First-principles data

An inhibitor layer of 1-hexene (bound by BuCHCH2 → C6H11* + ½ H2) on bare Ru(0001) slab (1.57 nm² cell) was studied in optB88-vdW//r²SCAN+rVV10 (remark: r2SCAN+rVV10 missed its lab check on layers' densities and losses; the full layer's count is a toss-up), where its saturation coverage (until sites run out or further molecules gain over 1.6 eV less than the first) equals 5.1 molecules per nm². Within optB88-vdW//r²SCAN+rVV10, an inhibitor layer of 1,3-dimethylimidazol-2-ylidene (bound by IMe → C5H7N2* + ½ H2) on bare Mo(110) slab (1.54 nm² cell) (remark: r2SCAN+rVV10 missed its lab check on layers' densities and losses) is found to have a saturation coverage (until sites run out or further molecules gain over 2.0 eV less than the first) of 2.6 molecules per nm². Within r²SCAN+rVV10, an inhibitor layer of 1-hexene (bound by BuCHCH2 → C6H11* + ½ H2) on bare Cu(111) (1.48 nm² cell) (remark: this method missed its lab check on layers' densities and losses; the full layer is unfavourable at 200 °C and 100 Pa) is found to have a saturation coverage (until sites run out or further molecules gain over 0.5 eV less than the first) of 2.7 molecules per nm². An inhibitor layer of butylphosphonic acid (bound by BuPO3H2 + OH* → PC4H10O3* + H2O) on amorphous TiO2 with 4.1 OH/nm² (1.46 nm² cell) was studied in ωB97M-V//r²SCAN+rVV10 (remark: r2SCAN+rVV10 missed its lab check on layers' densities and losses; one patch of a glass that a learned potential made), where its saturation coverage (until sites run out or further molecules gain over 1.1 eV less than the first) equals 3.4 molecules per nm². Within rev-vdW-DF2//r²SCAN+rVV10, an inhibitor layer of 1-hexyne (bound by BuCCH → C6H9* + ½ H2) on bare TiN(100) surface (1.78 nm² cell) (remark: r2SCAN+rVV10 missed its lab check on layers' densities and losses; its electronic state is in doubt; the full layer is unfavourable at 200 °C and 100 Pa) is found to have a saturation coverage (until sites run out or further molecules gain over 0.5 eV less than the first) of 5.6 molecules per nm². Within optB88-vdW//r²SCAN+rVV10, an inhibitor layer of FC6H4NH2 (bound by FC6H4NH2 → C6H5NF* + ½ H2) on bare W(110) slab (1.48 nm² cell) (remark: r2SCAN+rVV10 missed its lab check on layers' densities and losses) is found to have a saturation coverage (until sites run out or further molecules gain over 2.0 eV less than the first) of 2.7 molecules per nm². An inhibitor layer of trimethoxy(propyl)silane (bound by Si(nPr)(OMe)3 + H* → SiC5H13O2* + CH4O) on methylated amorphous SiO2 with 2.8 Si-CH3/nm² and 1.4 OH/nm² (model of SiOCH) (1.45 nm² cell) was studied in r²SCAN+rVV10 (remark: this method missed its lab check on layers' densities and losses; another form might fill its gaps; one patch of a glass that a learned potential made; the slab may have a lower form; this layer may not form), where its saturation coverage (until sites run out or further molecules gain over 0.6 eV less than the first) equals 0.7 molecules per nm². Within optB88-vdW//r²SCAN+rVV10, an inhibitor layer of methanesulfonic acid (bound by MeSO3H + OH* → CH3SO3* + H2O) on amorphous HfO2 with 6.7 OH/nm² (1.19 nm² cell) (remark: r2SCAN+rVV10 missed its lab check on layers' densities and losses; one patch of a glass that a learned potential made) is found to have a saturation coverage (until sites run out or further molecules gain over 1.2 eV less than the first) of 4.2 molecules per nm². An inhibitor layer of 3-hexyne (bound by hexyne + H* → C6H11*) on amorphous MoO3 with 4.1 OH per nm² (a model of molybdenum's native oxide) (1.46 nm² cell) was studied in rev-vdW-DF2//r²SCAN+rVV10 (remark: r2SCAN+rVV10 missed its lab check on layers' densities and losses; one patch of a glass that a learned potential made), where its saturation coverage (until sites run out or further molecules gain over 0.6 eV less than the first) equals 2.7 molecules per nm². An inhibitor layer of isopropanol (bound by iPrOH → C3H7O* + H*, opening a bond of the surface) on non-crystalline Si3N4 with 4.3 surface NH2 and 4.3 surface NH per square nanometer (1.16 nm² cell) was studied in optB88-vdW//r²SCAN+rVV10 (remark: r2SCAN+rVV10 missed its lab check on layers' densities and losses; one more molecule would fit; one patch of a glass that a learned potential made; sensitive to the site; the slab has a lower form; this layer may not form), where its saturation coverage (until sites run out or further molecules gain over 0.8 eV less than the first) equals 1.7 molecules per nm². Within optB88-vdW//r²SCAN+rVV10, an inhibitor layer of (dimethylamino)trimethylsilane (bound by SiMe3(NMe2) + H* → SiC3H9* + C2H7N) on OH-covered Cu2O(100) (5.6 bridging OH per nm²), a model for native Cu oxide (1.43 nm² cell) (remark: r2SCAN+rVV10 missed its lab check on layers' densities and losses) is found to have a saturation coverage (until sites run out or further molecules gain over 0.5 eV less than the first) of 2.8 molecules per nm². An inhibitor layer of butanethiol (bound by BuSH + OH* → C4H9S* + H2O) on disordered RuO2 on Ru(0001) with an OH density of 3.8 nm⁻² (ruthenium native-oxide model) (1.57 nm² cell) was studied in r²SCAN+rVV10 (remark: this method missed its lab check on layers' densities and losses; its electronic state is in doubt; one patch of a glass that a learned potential made; sensitive to the site), where its saturation coverage (until sites run out or further molecules gain over 1.0 eV less than the first) equals 3.8 molecules per nm². An inhibitor layer of benzoic acid (bound by PhCOOH + OH* → C7H5O2* + H2O) on amorphous Al2O3 with 7.2 OH per nm² (1.11 nm² cell) was studied in rev-vdW-DF2//r²SCAN+rVV10 (remark: r2SCAN+rVV10 missed its lab check on layers' densities and losses; one patch of a glass that a learned potential made; the slab has a lower form), where its saturation coverage (until sites run out or further molecules gain over 1.0 eV less than the first) equals 4.5 molecules per nm². Within HSE06-D3(BJ)//r²SCAN+rVV10, an inhibitor layer of aniline (bound by aniline + OH* → C6H6N* + H2O) on (0001) facet of hexagonal La2O3 bearing 10.0 hydroxyl (OH) groups per square nanometer (1.20 nm² cell) (remark: r2SCAN+rVV10 missed its lab check on layers' densities and losses; sensitive to the site; the full layer is unfavourable at 200 °C and 100 Pa; the slab has a lower form) is found to have a saturation coverage (until sites run out or further molecules gain over 0.6 eV less than the first) of 3.3 molecules per nm². Within r²SCAN+rVV10, an inhibitor layer of acetic acid (bound by AcOH + OH* → C2H3O2* + H2O) on amorphous Ta2O5 with 4.7 OH per nm² (1.27 nm² cell) (remark: this method missed its lab check on layers' densities and losses; one patch of a glass that a learned potential made; the slab has a lower form) is found to have a saturation coverage (until sites run out or further molecules gain over 0.9 eV less than the first) of 3.9 molecules per nm². Within HSE06-D3(BJ)//r²SCAN+rVV10, an inhibitor layer of butanethiol (bound by BuSH + OH* → C4H9S* + H2O) on hydroxylated rutile SnO2(110), with 4.7 terminal OH and 4.7 bridging OH per nm² (1.29 nm² cell) (remark: r2SCAN+rVV10 missed its lab check on layers' densities and losses; this layer may not form) is found to have a saturation coverage (until sites run out or further molecules gain over 0.5 eV less than the first) of 3.1 molecules per nm².